{"compound": "(101)-oriented α-cristobalite SiO₂ with surface concentrations of 2.4 × 10¹⁴ OSi(CH3)3/cm² and 2.4 × 10¹⁴ OH/cm²", "system": "C atom (bonded to 3 H and Al; one of 2 alike) of intact adsorbed AlMe2(OiPr), adsorbed at a surface density of 0.61 × 10¹⁴ per cm²", "method": "PBEsol ΔSCF on r²SCAN+rVV10 geometries", "remark": "its lab check passed, but had no case like this; one of several forms of this termination", "C 1s XPS binding energy referred to the vacuum level of the surface before adsorption and calibrated to a single measured peak [eV]": 287.52}